DFT results

Task: estimate the r2SCAN + dilute-defect thermodynamics result for TiSi2 (titanium disilicide) (Fddd, orthorhombic) (Ti excess of 0.2 at.%, cell axes labeled in order of increasing length) (remark: this method missed its lab check on diffusion in compounds).
Answer: effective diffusion activation energy along [100] at 300 °C, Si vacancy mechanism, sum of formation and migration energies 2.09 eV, effective diffusion activation energy along [100] at 300 °C, Ti vacancy mechanism, sum of formation and migration energies 8.00 eV, Ea,eff(Si_i, ∥a, 300 °C), formation plus migration 3.16 eV and Ea,eff(Ti_i, ∥a, 300 °C), formation plus migration 3.23 eV

Q: What does r2SCAN + transition-state theory with a kT/h prefactor give for a regular Si-O bond near the interface of SiO2 on the polar faces of Al0.25Ga0.75N (1.6 Å into the amorphous SiO2 from interface 1, the metal face, (0001), of Al0.25Ga0.75N against SiO2, total charge 0, reaction: Si-O + H2 → Si-H + H-O) (remark: one path at one site in one model; may include a change elsewhere in the stack; not checked against measurements)?
A: The decadic logarithm of the forward rate constant in 1/s, corrected for zero-point energy, at 125 °C is -3.7, the decadic logarithm of the forward rate constant in 1/s, corrected for zero-point energy, at 400 °C is 3.3, the decadic logarithm of the ZPVE-corrected rate constant of the reverse reaction in s⁻¹ at 125 °C is -5.5 and the decadic logarithm of the ZPVE-corrected rate constant of the reverse reaction in s⁻¹ at 400 °C is 2.3.

Task: estimate the r²SCAN result for interstitial O in amorphous Ga-Zn-O with an Ga/Zn atomic ratio of 5/1 (at a site where it rests at charge 0 as a peroxide ion, with O bonded to Ga at 1.87 Å, and O bonded to Ga at 1.87 Å, Ga at 2.11 Å) (remark: a learned potential made the glass; not checked against measurements, and a related check on crystals missed; a single hole may be bound too weakly; one site in one model; includes a lasting rearrangement of the glass).
Answer: (0/-) defect level below the bottom of the conduction band 1.61 eV, (-/2-) defect level below the bottom of the conduction band 1.87 eV, (0/-) defect level above the top of the valence band 0.78 eV and (-/2-) defect level above the top of the valence band 0.52 eV

Task: estimate the LAK on r2SCAN geometries result for an O atom (bonded to 2 In and 2 Ga; to 2 In and 1 Ga without the defect; 2.37 Å from the defect) at interstitial H (charge -1; as H on metal; nearest metals In at 1.8 Å, In at 1.9 Å, Ga at 2.8 Å, Ga at 3.0 Å and Ga at 3.7 Å) in amorphous In-Ga oxide (In:Ga = 3:1) (remark: such values missed their lab check; a learned potential made the glass; usually not the lowest form at this charge).
Answer: electric quadrupole coupling constant C_Q of the O-17 nucleus -1.40 MHz